Calculated properties

bare Al(111), surface Al atom (bonded to 6 Al, and to F of the adsorbate; 0.3 Å above the adsorbate-free surface's top heavy atom) beside reacted SF6 (split into F3S (with no bond to the surface) and 3 × F (on Al)), coverage 0.91 per nm² by r2SCAN+rVV10 (remark: other products may be lower) -> shortest bond length Al-Al 2.82 Å, longest bond length Al-Al 2.86 Å, bond length Al-F (to the adsorbate) 1.68 Å